compound & system & functional & remark & result \\
\hline
a 6-atom Cu cluster on Si(111), with one H on each top Si atom & lowest heaped or upright form & r2SCAN+rVV10 & - & shortest Cu-Cu internuclear distance in the cluster 2.31 angstrom; shortest bond length to surface H 1.60 angstrom; net Hirshfeld spin moment of the cluster 0.0 Bohr magnetons; cluster–support adhesion energy, E_adh (gas-phase cluster fixed in the adsorbed geometry as reference, positive for binding) 4.02 eV \\
Cu_2 cluster on α-cristobalite SiO2(101) with 4.9 single silanols per nm² & lowest-energy 3D or upright configuration & r2SCAN+rVV10 & - & shortest Cu-Cu internuclear distance in the cluster 2.20 angstrom; shortest bond length to surface O 1.95 angstrom; cluster charge by Bader (QTAIM) partitioning 0.12 e; net Hirshfeld spin moment of the cluster 0.0 Bohr magnetons; cluster–support adhesion energy, E_adh (gas-phase cluster fixed in the adsorbed geometry as reference, positive for binding) 1.39 eV \\
a 2-atom Cu cluster on TiN(111), with a full layer of O in the places of the next N & lowest flat-lying form & r2SCAN+rVV10 & an idealized termination & shortest Cu-Cu internuclear distance in the cluster 2.29 angstrom; shortest bond length to surface O 1.87 angstrom; cluster charge by Bader (QTAIM) partitioning 0.78 e; net Hirshfeld spin moment of the cluster 0.8 Bohr magnetons; cluster–support adhesion energy, E_adh (gas-phase cluster fixed in the adsorbed geometry as reference, positive for binding) 1.81 eV \\